Computed values

Q: What does r²SCAN ΔSCF give for a defect pair of a Sn atom occupying a Ga lattice site and an In atom occupying a Ga lattice site in hexagonal gallium(III) nitride (charge +1, atom: N with 2 Ga at 1.94 to 1.95 Å, 1 Sn at 2.04 Å and 1 In at 2.13 Å, 2.0 Å from the defect) (remark: such values missed their lab check)?
A: The binding-energy shift of the N 1s photoemission peak from its position in the defect-free material is 0.57 eV, the initial-state contribution to the N 1s core-level shift relative to the perfect crystal is 0.67 eV and the final-state relaxation contribution to the N 1s BE shift from the perfect-lattice value is -0.10 eV.